| Compound | Space group | Case | Theory | Remark | Result |
|---|---|---|---|---|---|
| TbH2O2Cl | P21/m | - | PBEsol+U | not the ground state | magnetization M 1.00 Bohr magnetons per atom |
| NaLi2CrO4 | I-42m | Ca substituting for Na, 1 out of 4 | M06-SX | doubtful | calculated largest E_g near the Fermi energy 1.125 eV |
| TiRu2Al | P4/mmm | (110) surface, 4.3 Å film | DFT (LDA) | - | work function Φ 4.83 eV |
| Mn8Co3NiAl4 | P-43m | - | DFT-r2SCAN | doubtful: it includes the strain energy of another functional's geometry | formation energy per atom -0.11 eV per atom |
| Ti5SbP2 | I4/mcm | Cl substituting for P, 12.5% Cl doping | DFT-PBEsol | - | DOS within ~0.4 eV of E_F 0.603 states/eV per atom |
| GeTe | - | neutral Ge-on-Te antisite in a sheet, calculated in a cell of 32 atoms | DFT-r2SCAN | - | vertical distance between the top and bottom atoms 1.698 Å; mean radial displacement of the defect's first coordination shell (positive outward) 0.152 Å; largest host-atom relaxation distance 0.153 Å |
| SrPdGe3 | I4mm | Au substituting for Pd, 1 out of 5 | r2SCAN+SOC | doubtful: it includes the strain energy of another functional's geometry | energy of substitution 0.63 eV |
| Ti2MnSe6 | C2/m | vanadium substituting for Ti, 1 out of 6 | DFT-r2SCAN | doubtful: it includes the strain energy of another functional's geometry | energy of substitution 1.36 eV |
| Hf2C | R-3m | (11-20) surface plane, 6.5 Å thick film | DFT-PBEsol | - | surface energy σ 2.99 J/m² |
| MgVRu2 | P4/mmm | (110) surface plane, 4.2 Å thick film | DFT-r2SCAN | - | surface energy σ 2.32 J/m² |
| ordered WS0.75Se1.25 | Pm | - | r2SCAN+D3(BJ) | - | calculated largest E_g near the Fermi energy 1.060 eV; calculated occupied-unoccupied gap 1.060 eV |
| YZrCo2 | P4/mmm | - | PBEsol+DMFT | - | calculated VBM–CBM gap 0.00 eV |
| NdCoAsO | P4/nmm | (101) surface, 3.5 Å film | PBEsol+SOC | - | work function Φ 4.00 eV |
| FeIr2Pt | I-4m2 | Ru substituting for Fe, 1 out of 8 | DFT-r2SCAN | - | a-axis length 3.838 Å; cell length c 7.653 Å; mean dopant-site bond length (CN = 12) 2.715 Å; change in average atomic volume 0.192 % |
| CaRhSi | P4/nmm | Ni substituting for Si, 1 out of 8 | DFT-PBEsol | - | energy of substitution 2.01 eV |
| ordered In0.5Ga0.5As | Pmm2 | neutral In-on-As antisite (next to 4 Ga), calculated in a cell of 24 atoms | DFT-HSE06 | doubtful | calculated occupied-unoccupied gap 0.000 eV |